DFT results

- unsupported 8-cation-layer (011) slab cleaved from ferroelectric o-HfO$_2$ (Pca21), polar axis c, with 3 × (O replaced by NH) on each face per 37 Å² cell: r2SCAN+rVV10 (remark: not checked against measurements) average Bader charge on the cations of cation plane 7, counting from the surface with positive polarization charge 2.61 e, average Bader charge on the cations of cation plane 8, counting from the surface with positive polarization charge 2.52 e
- freestanding Hf$_{0.5}$Zr$_{0.5}$O$_2$ membrane with (001) faces and 8 cation layers, derived from the monoclinic P21/c polymorph, Hf and Zr in alternate planes, with 2 H2O taken up on each face per 27 Å² cell: r2SCAN+rVV10 (remark: not checked against measurements; sensitive to the arrangement of H) mean cation q$_{Bader}$ (cation layer 7 from the higher-E$_{vac}$ face) 2.66 e, mean cation q$_{Bader}$ (cation layer 8 from the higher-E$_{vac}$ face) 2.66 e